Computed values

Q: What does HISS give for N_O in amorphous Ga-Zn oxide (Ga:Zn = 1:1) (on O site, pre-defect bond distances 1.89 Å to Ga and 1.94/1.97/2.05 Å to Zn) (remark: a learned potential made the glass; not checked against measurements, and a related check on crystals missed; one site in one model)?
A: The O vacancy filling energy relative to ½N₂ (q = 0 empty, q = -1 filled, E_F at the CBM, negative if exothermic) is -1.26 eV and the O vacancy filling energy relative to ½N₂ (q = +2 empty, q = -1 filled, E_F at the CBM, negative if exothermic) is -3.96 eV.

Q: What does r²SCAN give for an O atom (bonded to 1 In, 1 Ga and 1 Zn; 2.44 Å from the defect) at an O vacancy (charge 0; the missing O was bonded to 2 Ga and 1 Zn; nearest metals Ga at 1.4 Å, Ga at 1.5 Å, Zn at 2.8 Å, In at 2.9 Å and In at 3.4 Å) in amorphous InGaZnO4 (remark: such values missed their lab check; a learned potential made the glass; includes a lasting rearrangement of the glass)?
A: The ¹⁷O quadrupole coupling constant (C_Q) is 5.77 MHz and the EFG asymmetry parameter η is 0.22.

Task: estimate the r²SCAN result for the polar Pca2₁ phase of Hf₀.₅Zr₀.₅O₂ with 6.25 cat.% Eu and compensating vacancies on 1.56% of O sites (fully relaxed, one Hf₁₅Zr₁₅Eu₂O₆₃ special quasirandom structure (SQS), single-domain, x_1 along the long axis and x_3 along P, with P referenced to fluorite) (remark: not checked against measurements).
Answer: stiffness tensor element c44 85 GPa, stiffness tensor element c55 76 GPa and stiffness tensor element c66 112 GPa

Q: What does RPBE on rescaled r2SCAN geometries give for V_Mo× in molybdenum mononitride (space group Pnma, orthorhombic) (referenced to elemental Mo) (remark: not checked against measurements; the defect's cell may have distorted, which slightly raises its energy)?
A: The E_form is 0.69 eV.

Q: What does r2SCAN+rVV10 give for perovskite SrTiO₃ with 6 Ti replaced by Hf in a supercell of 8 formula units (one quasirandom arrangement, vanishing stress tensor, sp. gr. P21, pseudocubic directions labeled so that a ≤ b ≤ c) (remark: this method missed its lab check; the cell is polar, so this may be a frozen ferroelectric's response; omits the quantum motion that keeps real SrTiO3 non-polar)?
A: The soft-mode frequency (E ∥ a) is 179 1/cm, the wavenumber of the soft transverse optical phonon polarised along b is 191 1/cm, the soft-mode frequency (E ∥ c) is 133 1/cm, the relative weight of the soft mode in the phonon part of the permittivity (E ∥ a) is 0.11, the proportion of the ionic dielectric response along b arising from the soft phonon is 0.11 and the relative weight of the soft mode in the phonon part of the permittivity (E ∥ c) is 0.16.

Q: What does r2SCAN on HSE06 geometries give for the (Hᵢ–V_Zn) defect complex in zinc monoxide (charge 0, spin 1/2, about C1 symmetry, nucleus: Zn with 4 O at 1.93 to 2.01 Å, 2.01 Å from the atom with the most spin)?
A: The ⁶⁷Zn quadrupolar coupling constant C_Q is 10.9 MHz and the Voronoi spin population of the atom is 0.015 electrons.

Task: estimate the BEEF-vdW on rescaled rev-vdW-DF2 geometries result for B in place of one W atom 3.1 Å below the Si-terminated tetragonal WSi2(112) surface (B relaxes off the site) (remark: the same calculation in rev-vdW-DF2 missed its lab check on pure metals; a host atom moved far off its site; metastable, as the impurity lies lower away from the site).
Answer: formation energy of substitutional B at the W site relative to BH₃(g) − 3/2 H₂(g) and W(s) 2.34 eV and ΔE_seg (this site minus the equivalent site at 5.1 Å depth) -1.37 eV

Task: estimate the PBEsol result for polar orthorhombic (Pca21) HfO2 with Y on 6.25% of the cation sites and Nb on 6.25% of the cation sites ((001) film at +2% biaxial strain, one quasi-random Hf28Y2Nb2O64 cell, single domain, axis 1 the long one and 3 along the polarization as counted from fluorite) (remark: not checked against measurements).
Answer: stiffness tensor element c11 236 GPa, stiffness tensor element c22 355 GPa, stiffness tensor element c33 342 GPa, stiffness tensor element c23 105 GPa, stiffness tensor element c13 67 GPa and stiffness tensor element c12 71 GPa

Q: What does transition-state theory on r2SCAN+rVV10 give for the reaction Ru(CO)3(tmm·H)* + H2 → Ru(CO)2(tmm·H)(H2)* + CO on methylated amorphous SiO2 (a model of SiOCH), with 2.8 Si-CH3 and 1.4 OH per nm², carrying the product of O-H* + Ru(tmm)(CO)3 → O-Ru(CO)3(tmm·H)* (supercell area 1.45 nm², p_gas = 10 Pa) (remark: not checked against measurements; a lower path may exist; one patch of a glass that a learned potential made; the precursor's own reaction is doubtful; the slab may have a lower form; with estimated vibrations)?
A: The lg(r_net / s⁻¹) per site, competing pathways excluded, T = 150 °C is -16.7, the lg(r_net / s⁻¹) per site, competing pathways excluded, T = 250 °C is -13.0, the lg(r_net / s⁻¹) per site, competing pathways excluded, T = 350 °C is -10.4 and the lg(r_net / s⁻¹) per site, competing pathways excluded, T = 450 °C is -8.6.

Task: estimate the r²SCAN result for the (V_O–Si_Hf) defect complex in monoclinic hafnium dioxide (most favourable atomic arrangement for each defect charge) (remark: its two charges lie on unlike sites or axes; not checked against measurements).
Answer: (0/2+) transition level above the valence band 3.24 eV, ∂(ε(+2/0) − E_VBM)/∂P 14 meV/GPa and pressure dependence of the (+2/0) level depth below E_C, d(E_C − E_T)/dP -9 meV/GPa

Task: estimate the r2SCAN+rVV10//rev-vdW-DF2 result for the reaction Ir(EtCp)(chd)* + O* → Ir(cyclo[CH2CHCHCHCHCH])(EtCp)* + OH* on Ir(111) precovered with 7.4 O per nm² (1.61 nm² cell, chd: 1,3-cyclohexadiene) (remark: the same calculation in rev-vdW-DF2 missed its lab check on clean surfaces' barriers; the barrier may be too high, as the path starts above the reactants' lowest state; it binds differently on the clean surface; the clean surface's cell may differ in width).
Answer: ΔE_a,app (covered − clean), with gas-phase reference states 0.54 eV

Q: What does PBEsol give for the band of the Al-F stretch of F bonded to Al (one mode per cell) on AlN(10-10), with one F on each top Al and one H on each top N (0.9 nm² cell)?
A: The average length of the bonds undergoing the stretching vibration is 1.676 angstrom.

Task: estimate the HSE06 result for ZrO₂:La,Ga (P21/c monoclinic), La on 6.25% and Ga on 6.25% of cation sites, compensating vacancies on 3.12% of O sites (fully relaxed, single Zr₂₈La₂Ga₂O₆₂ SQS).
Answer: mean static dielectric constant at fixed strain 20.4, smallest principal component of the clamped static dielectric tensor 17.5, middle eigenvalue of the static dielectric tensor at fixed strain 20.9 and largest principal static ε_r at constant strain 22.9

Task: estimate the HSE06 result for Pd₃Pb₂As (space group Cmc2₁, orthorhombic) (DFT structure at the r2SCAN level, a axis longest and c shortest).
Answer: areal ballistic conductance for transport normal to the (001) plane 0.312 ×10¹⁵ S/m², areal ballistic conductance for transport normal to the (100) plane 0.264 ×10¹⁵ S/m², areal ballistic conductance for transport normal to the (010) plane 0.308 ×10¹⁵ S/m², areal ballistic conductance for transport normal to the (110) plane 0.314 ×10¹⁵ S/m², areal ballistic conductance for transport normal to the (101) plane 0.302 ×10¹⁵ S/m² and areal ballistic conductance for transport normal to the (011) plane 0.318 ×10¹⁵ S/m²

Task: estimate the PBE0-D3(BJ)//ωB97X-D3(BJ) result for the gas-phase dissociative electron attachment e⁻ + ZrCl2I → ZrClI⁻ + Cl (remark: not checked against measurements; a ground state's spin is unsure).
Answer: thermochemical threshold at 0 K 3.84 eV

Q: What does r2SCAN on HSE06 geometries give for Ga on Si's site next to interstitial C in diamond cubic Si (space group Fd-3m) (charge 0, spin 1/2, about C2v symmetry, nucleus: Si with 4 Si at 2.33 to 2.36 Å, 3.23 Å from the atom with the most spin, mean of 4 alike) (remark: the isotropic part lacks core polarization)?
A: The isotropic hyperfine interaction with the ²⁹Si nucleus is -37.5 MHz and the axial component b of the ²⁹Si hyperfine tensor (A∥ = a + 2b) is -4.19 MHz.

Q: What does LAK on r2SCAN geometries give for bulk Ge (Fd-3m) containing Ga_Ge defects at a site fraction of 0.463% (2.0×10²⁰ cm⁻³) (neutral dopants in a periodic supercell, undoped r2SCAN lattice parameters, without SOC, CBM taken at L) (remark: not checked against measurements)?
A: The Fermi level depth below the valence band maximum (undoped host, rigid-band approximation, same hole concentration) is 0.150 eV and the density of states at E_F with the host bands unperturbed and E_F shifted to give the same hole concentration is 2.1e+21 per eV per cm³.

Q: What does optB88-vdW//r2SCAN+rVV10 give for MoO2Cl2 adsorbed on a full inhibitor layer of 2,2,6,6-tetramethyl-3,5-heptanedione (enol) (bound by Hthd + OH* → C11H19O2* + H2O; 1.8 per nm²), less one molecule per cell, on a-Al₂O₃ with an OH site density of 7.2 sites/nm² (A = 1.11 nm² per cell) (remark: not checked against measurements; one patch of a glass that a learned potential made; the slab has a lower form)?
A: The ΔE_ads for the molecularly adsorbed state (negative = stable) is -1.71 eV.

Task: estimate the r²SCAN result for Co substituting for Si at the (011) twin boundary in C54 TiSi2 (one solute atom per 1.13 nm², with a the shortest axis and c the longest) (remark: not checked against measurements).
Answer: Rice-Wang change in work of separation per solute atom, solute at its most stable site on either fracture surface (negative if embrittling) -1.11 eV, change in work of separation per area, solute in the most favourable surface site on either side of the fracture -0.16 J/m^2 and FS segregation energy of the solute from a substitutional site in bulk TiSi₂, minimum-energy site on either fracture surface (negative = bound) -1.65 eV

Task: estimate the r2SCAN+rVV10//rev-vdW-DF2 result for the reaction SiH₄* + Cl* → SiH₃* + HCl* on Si-terminated NbSi₂(10-12) (remark: not checked against measurements).
Answer: reaction energy with each species adsorbed separately 1.25 eV

Task: estimate the one-shot HSE06 on r2SCAN+rVV10 orbitals and geometries result for the 6-cation-layer unsupported (112) slab of anatase TiO₂ (space group I41/amd) (lateral cell dimensions optimized, as-cut areas used, no adsorbates) (remark: not checked against measurements; these methods wrongly put other TiO2 phases below rutile).
Answer: energy relative to bulk rutile (P42/mnm) 168.1 meV per cation and energy of the parent bulk crystal relative to bulk rutile (P42/mnm) -90.5 meV per cation

Q: What does transition-state theory on rev-vdW-DF2//r2SCAN+rVV10 give for the reaction Ti(NMe2)4 → Ti(NMe2)3* + NMe2* (dissociative adsorption) on bare Ru(0001) (1.01 nm² cell) (remark: r2SCAN+rVV10 missed its lab check on barriers)?
A: The log10 of the surface reaction rate constant in s⁻¹, starting from the adsorbed state, at 100 °C is 3.1, the log10 of the surface reaction rate constant in s⁻¹, starting from the adsorbed state, at 200 °C is 5.2, the log10 of the surface reaction rate constant in s⁻¹, starting from the adsorbed state, at 300 °C is 6.7 and the log10 of the surface reaction rate constant in s⁻¹, starting from the adsorbed state, at 400 °C is 7.6.

Q: What does PBEsol give for a pseudomorphic Re film on the bare cubic TaN(100) surface (remark: the same calculation in r2SCAN+rVV10 missed its lab check on wetting; depends on the slab's thickness, as the crystal is unstable; a layer relaxed to another structure in this method; a soft, vacancy-free slab, unlike the real crystal; the slab's layers can slide, which moves energies by 0.2 eV)?
A: The energy cost per film atom of growing monolayer 1 from strain-free bulk metal (negative when wetting is favoured) is 1.95 eV, the Δγ = (E_ML/sub − E_sub − N E_bulk)/A is 3.24 J/m^2 and the per-atom atomization energy of the first adsorbed monolayer, to free atoms and the bare substrate is 6.84 eV.

Q: What does r²SCAN give for Os_Zr in monoclinic zirconium oxide (space group P2₁/c, monoclinic) (total spin moment of 2 μB in the +2 charge state and 3 μB in the +1 charge state) (remark: a lower electronic state was found; such values missed their lab check)?
A: The emission bandwidth at 0 K for electron capture by a center of charge +2 is 0.54 eV.